With HISS, we obtain for the N(O)–V(O) complex in monoclinic gallium sesquioxide (at O sites with 4 Ga neighbors (average 2.01 Å) and 3 Ga neighbors (average 1.87 Å), spin moment 1 μB in the 0 charge state and 0 μB in the -1 charge state, with the 0 charge state in a metastable structure) (remark: one charge is never the lowest (negative U); such barriers missed their lab check, and real ones can be far lower) a classical capture barrier from the configuration-coordinate curves (electron capture at charge 0) of 0.12 eV and a Marcus capture barrier (electron capture at charge 0) of 0.14 eV.